Computed values

## LiTlTe in P4/nmm, elements: metals
r2SCAN+rVV10 results
remark: another defect is cheaper
energy of the cheapest swap of two unlike atoms: 1.18 eV

## Pt3Bi4Te2 in P31m
optB86b-vdW results
volume: 26.5 Å³/atom